First-principles data

## Sr15Ti6Tc4O35 in Immm
r2SCAN results
ρ: 5.40 g/cm³
decomposition energy ΔEd (compound minus competing phases): 0 meV atom⁻¹
cohesive energy of the solid: 6.05 eV per atom